Simulation summary

hybrid DFT (HSE06) predicts that an O vacancy near the interface of m-HfO₂(001) on a-SiO₂ (2.0 Å into the amorphous SiO2 from interface 1, at a site bonded to 2 Si) (remark: one site in one model; a metastable level; this method missed its lab check) has an ε(+2/+1) − E_VBM (monoclinic HfO₂) of 4.26 eV, an E_CBM(monoclinic HfO₂) − ε(+2/+1) of 1.42 eV, a (+2/+1) charge transition level above the VBM of amorphous SiO₂ of 4.81 eV and an E_C − E_t (+2/+1, a-SiO₂) of 2.66 eV.